crystal & space group & method & result \\
\hline
Bi2GaPd3 & Cmc2_1 & DFT-r2SCAN & field gradient Vzz (Ga) 5.12 ×10²¹ V/m²; field gradient's asymmetry (Ga) 0.74; quadrupole coupling size (Ga) 21.2 MHz; highest NQR line (Ga) 11.5 MHz; field gradient Vzz (Bi) 32.3 ×10²¹ V/m²; field gradient's asymmetry (Bi) 0.61 \\
Ag2LiIBr6 & P1 & r²SCAN+rVV10 & field gradient Vzz (Li) -0.137 ×10²¹ V/m²; field gradient's asymmetry (Li) 0.33; quadrupole coupling size (Li) 0.133 MHz; highest NQR line (Li) 0.067 MHz; field gradient Vzz (I) -147 ×10²¹ V/m²; field gradient's asymmetry (I) 0.12 \\
InPd2Lu2 & P4/mbm & DFT-r2SCAN & field gradient Vzz (Lu) 11.8 ×10²¹ V/m²; field gradient's asymmetry (Lu) 0.31; quadrupole coupling size (Lu) 997 MHz; highest NQR line (Lu) 212 MHz; field gradient Vzz (Pd) 11.8 ×10²¹ V/m²; field gradient's asymmetry (Pd) 0.14 \\
AlCr3 & Immm & DFT-r2SCAN & field gradient Vzz (Al) -0.60 ×10²¹ V/m²; field gradient's asymmetry (Al) 0.97; quadrupole coupling size (Al) 2.12 MHz; highest NQR line (Al) 0.563 MHz \\
barium cyanamide & P3_121 & DFT-r2SCAN & field gradient Vzz (N) 0.90 ×10²¹ V/m²; field gradient's asymmetry (N) 0.40; quadrupole coupling size (N) 0.444 MHz; highest NQR line (N) 0.377 MHz \\
C8H17NO2 & P2_1 & r²SCAN+rVV10 & field gradient Vzz (N) -2.86 ×10²¹ V/m²; field gradient's asymmetry (N) 0.80; quadrupole coupling size (N) 1.41 MHz; highest NQR line (N) 1.34 MHz \\
RhBaSi2 & Cmcm & DFT-r2SCAN & field gradient Vzz (Ba) -13.0 ×10²¹ V/m²; field gradient's asymmetry (Ba) 0.62; quadrupole coupling size (Ba) 74.0 MHz; highest NQR line (Ba) 39.3 MHz; field gradient Vzz (Rh) 6.04 ×10²¹ V/m²; field gradient's asymmetry (Rh) 0.64 \\
SnZrScC & P-3m1 & DFT-r2SCAN & field gradient Vzz (Sc) 1.71 ×10²¹ V/m²; field gradient's asymmetry (Sc) 0.00; quadrupole coupling size (Sc) 9.10 MHz; highest NQR line (Sc) 1.95 MHz; field gradient Vzz (Zr) 2.78 ×10²¹ V/m²; field gradient's asymmetry (Zr) 0.00 \\
HfCoRu2C & P4/mmm & DFT-r2SCAN & field gradient Vzz (C) 0.28 ×10²¹ V/m²; field gradient's asymmetry (C) 0.00 \\
NiHf2C & Cmcm & DFT-r2SCAN & field gradient Vzz (Ni) -9.70 ×10²¹ V/m²; field gradient's asymmetry (Ni) 0.77; quadrupole coupling size (Ni) 38.0 MHz; highest NQR line (Ni) 20.8 MHz; field gradient Vzz (C) -0.96 ×10²¹ V/m²; field gradient's asymmetry (C) 0.05 \\
CuEuSF & P4/nmm & DFT-r2SCAN & field gradient Vzz (Eu) -0.161 ×10²¹ V/m²; field gradient's asymmetry (Eu) 0.00; quadrupole coupling size (Eu) 3.50 MHz; highest NQR line (Eu) 1.05 MHz; field gradient Vzz (Cu) 0.191 ×10²¹ V/m²; field gradient's asymmetry (Cu) 0.00 \\
UTlTeO6 & Imma & DFT-r2SCAN & field gradient Vzz (Tl) -9.51 ×10²¹ V/m²; field gradient's asymmetry (Tl) 0.39; field gradient Vzz (Te) 13.7 ×10²¹ V/m²; field gradient's asymmetry (Te) 0.17 \\
AlInCa & P-6m2 & DFT-r2SCAN & field gradient Vzz (Ca) 0.10 ×10²¹ V/m²; field gradient's asymmetry (Ca) 0.00; quadrupole coupling size (Ca) 0.097 MHz; highest NQR line (Ca) 0.021 MHz; field gradient Vzz (In) 13.7 ×10²¹ V/m²; field gradient's asymmetry (In) 0.00 \\
Cu3Mg4 & P6/mmm & DFT-r2SCAN & field gradient Vzz (Cu) -4.18 ×10²¹ V/m²; field gradient's asymmetry (Cu) 0.86; quadrupole coupling size (Cu) 22.2 MHz; highest NQR line (Cu) 12.4 MHz \\
AlCu3Pt4 & I4/mmm & DFT-r2SCAN & field gradient Vzz (Al) -0.82 ×10²¹ V/m²; field gradient's asymmetry (Al) 0.00; quadrupole coupling size (Al) 2.91 MHz; highest NQR line (Al) 0.872 MHz \\
TbLiGe & P-62m & DFT-r2SCAN & field gradient Vzz (Li) 0.05 ×10²¹ V/m²; field gradient's asymmetry (Li) 0.18; quadrupole coupling size (Li) 0.044 MHz; highest NQR line (Li) 0.022 MHz \\
NiMg31O32 & Pm-3m & r²SCAN+U & field gradient Vzz (Ni) 0.00 ×10²¹ V/m² \\
Cr2Sc2Ge2C & I4/mmm & DFT-r2SCAN & field gradient Vzz (Sc) -3.83 ×10²¹ V/m²; field gradient's asymmetry (Sc) 0.22; quadrupole coupling size (Sc) 20.4 MHz; highest NQR line (Sc) 4.35 MHz; field gradient Vzz (Cr) -9.19 ×10²¹ V/m²; field gradient's asymmetry (Cr) 0.16 \\
BaNbB2O6 & R-3 & DFT-r2SCAN & field gradient Vzz (O) 5.56 ×10²¹ V/m²; field gradient's asymmetry (O) 0.76; quadrupole coupling size (O) 3.44 MHz; highest NQR line (O) 0.947 MHz \\
C10H16Ag2I4N4 & P-1 & r²SCAN+rVV10 & field gradient Vzz (Ag) 3.54 ×10²¹ V/m²; field gradient's asymmetry (Ag) 0.28 \\
Rh5W & Amm2 & DFT-r2SCAN & field gradient Vzz (W) -3.54 ×10²¹ V/m²; field gradient's asymmetry (W) 0.93 \\
In2Ir3V & P4/mmm & DFT-r2SCAN & field gradient Vzz (V) 1.58 ×10²¹ V/m²; field gradient's asymmetry (V) 0.00; quadrupole coupling size (V) 1.99 MHz; highest NQR line (V) 0.427 MHz; field gradient Vzz (In) -6.20 ×10²¹ V/m²; field gradient's asymmetry (In) 0.00 \\
Ba2SnBi3 & Pnma & r²SCAN+rVV10 & field gradient Vzz (Sn) -12.0 ×10²¹ V/m²; field gradient's asymmetry (Sn) 0.24 \\
InZr2YN & P4/mmm & DFT-r2SCAN & field gradient Vzz (In) 2.19 ×10²¹ V/m²; field gradient's asymmetry (In) 0.00; quadrupole coupling size (In) 40.9 MHz; highest NQR line (In) 6.82 MHz; field gradient Vzz (N) 1.21 ×10²¹ V/m²; field gradient's asymmetry (N) 0.00 \\